Computed values

substitutional Cl on the Ru site at the Σ5(310)[001] symmetric tilt grain boundary of CsCl-type RuAl, 1.18 solute atoms per nm² / GGA-PBEsol (remark: not checked against measurements) / energy of segregation from the same kind of site in bulk RuAl to the most stable site (negative if bound) -1.78 eV